Computed values

Formula; Symmetry; Functional; Result
BaCdZn2F8; P-1; DFT-r2SCAN; "minimum zinc–fluorine bond distance d_min 1.94 angstrom; minimum cadmium–fluorine bond distance d_min 2.25 angstrom; minimum barium–fluorine bond distance d_min 2.57 angstrom"
La2Ir2Au; Immm; DFT-r2SCAN; "first-neighbor distance r(Ir–Ir) 2.62 angstrom; minimum iridium–gold bond distance d_min 2.81 angstrom; minimum lanthanum–iridium bond distance d_min 2.95 angstrom"
PdAu2In3; Cmmm; DFT-r2SCAN; "minimum palladium–indium bond distance d_min 2.74 angstrom; minimum gold–indium bond distance d_min 2.83 angstrom"
Ba2SrYSe4; P2/m; r2SCAN+rVV10; "minimum yttrium–selenium bond distance d_min 2.94 angstrom; minimum strontium–selenium bond distance d_min 3.07 angstrom; minimum barium–selenium bond distance d_min 3.20 angstrom"
C16H14FeN6S4; P-1; r2SCAN+rVV10; "minimum nitrogen–hydrogen bond distance d_min 1.03 angstrom; minimum carbon–hydrogen bond distance d_min 1.08 angstrom; minimum carbon–nitrogen bond distance d_min 1.17 angstrom; first-neighbor distance r(C–C) 1.38 angstrom; minimum carbon–sulfur bond distance d_min 1.61 angstrom; minimum iron–nitrogen bond distance d_min 2.08 angstrom"
Dy2NiAs2; P63/mmc; DFT-r2SCAN; "minimum nickel–arsenic bond distance d_min 2.35 angstrom; minimum dysprosium–arsenic bond distance d_min 2.88 angstrom"
CuCoS2; P2_1/m; DFT-r2SCAN; "minimum copper–sulfur bond distance d_min 2.15 angstrom; minimum cobalt–sulfur bond distance d_min 2.24 angstrom"
Ba2CuSi; R3m; r2SCAN+rVV10; "minimum copper–silicon bond distance d_min 2.51 angstrom; minimum barium–copper bond distance d_min 3.30 angstrom; minimum barium–silicon bond distance d_min 3.30 angstrom"
Sc2MgIr5B2; P4/mbm; DFT-r2SCAN; "minimum iridium–boron bond distance d_min 2.17 angstrom; minimum scandium–boron bond distance d_min 2.64 angstrom; minimum magnesium–iridium bond distance d_min 2.66 angstrom"
Mg2Ag5Au; Pbam; DFT-r2SCAN; "minimum magnesium–gold bond distance d_min 2.83 angstrom; first-neighbor distance r(Ag–Ag) 2.88 angstrom"
LiNiRhO4; Imma; r2SCAN+U; "minimum nickel–oxygen bond distance d_min 1.94 angstrom; minimum lithium–oxygen bond distance d_min 1.95 angstrom; minimum rhodium–oxygen bond distance d_min 1.98 angstrom"
SrAg2ZnF8; P-1; DFT-r2SCAN; "minimum zinc–fluorine bond distance d_min 2.00 angstrom; minimum silver–fluorine bond distance d_min 2.08 angstrom; minimum strontium–fluorine bond distance d_min 2.42 angstrom"